Computed values

Compound; System; Functional; Remark; Ionic polarization from formal charges [μC/cm²]
rutile TiO2 with 2 Al_Ti and 1 V_O per 16-f.u. cell; lowest arrangement found, (101) film clamped to the lattice of SnO2, space group P1, the ideal rutile cell's axes; GGA-PBEsol; "not checked against measurements; the rutile cell can't hold a distortion that may lower it; for one orientation of the dopants; the cell is polar, so this may be a frozen ferroelectric's response; undoped rutile TiO2 comes out much too soft; includes local shifts around the defects"; 16.3